DFT-PBEsol gives a foreign Co atom on the (111) crystal face of elemental rhodium [Fm$\bar{3}$m] (unreconstructed, with the B step (close-packed, with a triangular microfacet), on the vicinal (332) surface with terraces 12.3 Å wide, one Co per 8.0 Å of step, with Co attached to the step as an adatom) (remark: converged only to about 0.04 eV) a work function change relative to the clean surface of 0.02 eV.